First-principles data

hydroxylated monoclinic HfO2(-111), with 2.3 terminal OH, 2.3 bridging OH and 2.3 H2O per nm², Xe atom (no bond to the surface) of reacted XeF2 (split into Xe (with no bond to the surface) and 2 × F (on Hf)), coverage 0.76 per nm² by PBEsol ΔSCF on r²SCAN+rVV10 geometries (remark: its lab check passed, but had no case like this; other products may be lower) → Xe 3d5/2 binding energy (referenced to the vacuum level of the adsorbate-free surface, calibrated to one measured line) 675.52 eV
clean AlN(10-10) slab, Xe atom (bonded to Al of the surface) of reacted XeF2 (split into Xe (on Al) and 2 × F (on Al)), adsorption density 1.08 nm⁻² by PBEsol ΔSCF on r²SCAN+rVV10 geometries (remark: its lab check passed, but had no case like this; other products may be lower) → Xe 3d5/2 binding energy (referenced to the vacuum level of the adsorbate-free surface, calibrated to one measured line) 675.49 eV